F-covered Au(111) at a coverage of 6.9 F atoms/nm², starting from the clean surface, removal of one surface atom as Au(g), surface unit cell of 0.87 nm² by r2SCAN+rVV10 (remark: not checked against measurements; a rebuilt layer, which a real surface needn't reach; an upper bound) => E_rem, lowest value among the sites found, any ligands sourced from the surface 4.09 eV
Ge(111) with 1 ML on-top H (one per top Ge) and 1.6 O/nm² adsorbed, removal of one surface atom as Ge(g), surface unit cell of 1.25 nm² by HSE06//r2SCAN+rVV10 (remark: not checked against measurements; an upper bound) => E_rem, lowest value among the sites found, any ligands sourced from the surface 5.40 eV
rearranged hydroxyl-terminated (OH) hexagonal La2O3(0001) slab after HCl adsorption at 5.0 molecules nm⁻², removal of one surface atom as H2O(g), surface unit cell of 1.20 nm² by HSE06//r2SCAN+rVV10 (remark: not checked against measurements; a rebuilt layer, which a real surface needn't reach; an upper bound) => E_rem, lowest value among the sites found, any ligands sourced from the surface 1.53 eV
initially bare Co(0001), after adsorbing 4.8 Cl per nm², removal of one surface atom as CoCl2(g), 0.63 nm² cell by r2SCAN+rVV10 (remark: not checked against measurements; an upper bound) => E_rem, lowest value among the sites found, any ligands sourced from the surface 5.63 eV
HF/α-Al2O3(1-102) adsorption system (1.6 molecules nm⁻², initially clean surface), removal of one surface atom as H2O(g), surface unit cell of 1.22 nm² by HSE06//r2SCAN+rVV10 (remark: not checked against measurements; an upper bound) => E_rem, lowest value among the sites found, any ligands sourced from the surface 2.24 eV
initially bare β-Si3N4(10-10), after adsorbing 3.0 H per nm², removal of one surface atom as NH3(g), 1.32 nm² cell by rev-vdW-DF2//r2SCAN+rVV10 (remark: not checked against measurements; a rebuilt layer, which a real surface needn't reach; an upper bound) => E_rem, lowest value among the sites found, any ligands sourced from the surface 5.03 eV
AlN(0001) with every outermost Al singly capped (NH2:NH3 = 3:1), following NH2 → Br ligand exchange at 9.0 nm⁻², removal of one surface atom as AlBr3(g), surface unit cell of 1.00 nm² by rev-vdW-DF2//r2SCAN+rVV10 (remark: not checked against measurements; a rebuilt layer, which a real surface needn't reach; an upper bound; the polar slab has an unscreened field) => E_rem, lowest value among the sites found, any ligands sourced from the surface 1.15 eV
TiO2-ended tetragonal SrTiO3(001) after HCl adsorption at 9.9 per nm² on the bare surface, removal of one surface atom as SrCl2(g), surface unit cell of 1.21 nm² by RPBE//r2SCAN+rVV10 (remark: not checked against measurements; a rebuilt layer, which a real surface needn't reach; an upper bound) => E_rem, lowest value among the sites found, any ligands sourced from the surface 2.30 eV
initially bare amorphous HfO2, after adsorbing 15.1 HF per nm², removal of one surface atom as H2O(g), 1.20 nm² cell by rev-vdW-DF2//r2SCAN+rVV10 (remark: not checked against measurements; a rebuilt layer, which a real surface needn't reach; an upper bound; one patch of a glass that a learned potential made) => E_rem, lowest value among the sites found, any ligands sourced from the surface 0.93 eV
S-covered Si(100) at 13.5 S atoms/nm², starting from the clean p(2×2) buckled-dimer surface, removal of one surface atom as SiS(g), surface unit cell of 1.18 nm² by RPBE//r2SCAN+rVV10 (remark: not checked against measurements; a rebuilt layer, which a real surface needn't reach; an upper bound) => E_rem, lowest value among the sites found, any ligands sourced from the surface 3.54 eV
initially bare WO3(001) (monoclinic phase) + 2.8 HBr/nm² adsorbed, removal of one surface atom as H2O(g), surface unit cell of 1.08 nm² by rev-vdW-DF2//r2SCAN+rVV10 (remark: not checked against measurements; an upper bound) => E_rem, lowest value among the sites found, any ligands sourced from the surface 1.09 eV
S-covered Mo(211) at a coverage of 4.1 S atoms/nm², starting from the clean surface, removal of one surface atom as Mo(g), surface unit cell of 0.97 nm² by r2SCAN+rVV10 (remark: not checked against measurements; an upper bound; r2SCAN+rVV10's magnetism here may be an artefact) => E_rem, lowest value among the sites found, any ligands sourced from the surface 6.81 eV
O-modified H:Si0.5Ge0.5(100)-(2×1) (6.5 O adsorbed per nm², initially one H per dimer atom), removal of one surface atom as GeO(g), surface unit cell of 1.23 nm² by HSE06//r2SCAN+rVV10 (remark: not checked against measurements; a rebuilt layer, which a real surface needn't reach; an upper bound; one random arrangement of the alloy) => E_rem, lowest value among the sites found, any ligands sourced from the surface 5.14 eV
initially clean ZrN(100) with 7.2 nm⁻² N exchanged for O, removal of one surface atom as NO(g), surface unit cell of 0.84 nm² by RPBE//r2SCAN+rVV10 (remark: not checked against measurements; an upper bound) => E_rem, lowest value among the sites found, any ligands sourced from the surface 7.72 eV
hydroxylated bixbyite Y2O3(111), with 3.1 bridging OH per nm², after adsorbing 2.1 HCl per nm², removal of one surface atom as YCl3(g), 1.94 nm² cell by rev-vdW-DF2//r2SCAN+rVV10 (remark: not checked against measurements; a rebuilt layer, which a real surface needn't reach; an upper bound) => E_rem, lowest value among the sites found, any ligands sourced from the surface 8.05 eV
(10-10) surface of GaN, capped with one NH2 per top-layer Ga and one H per top-layer N, after uptake of 8.1 HF per nm², removal of one surface atom as GaF3(g), surface unit cell of 0.99 nm² by rev-vdW-DF2//r2SCAN+rVV10 (remark: not checked against measurements; an upper bound) => E_rem, lowest value among the sites found, any ligands sourced from the surface 4.08 eV